- Ba3SnTe3S [Cm, No. 8]: PET-OMAD-S (machine-learned potential) (remark: without LO-TO splitting) highest zone-center phonon 186 cm⁻¹
- Ir2Pt2Cu3 [C2/m]: PET-OMat-S (machine-learned potential) (remark: without LO-TO splitting) highest zone-center phonon 226 cm⁻¹
- V3Ru2 [P4/mmm]: SevenNet-0 (machine-learned potential) (remark: without LO-TO splitting) highest zone-center phonon 256 cm⁻¹
- FeRhNi6 [Fmmm, No. 69]: MACE-MPA-0 (machine-learned potential) (remark: without LO-TO splitting) highest zone-center phonon 251 cm⁻¹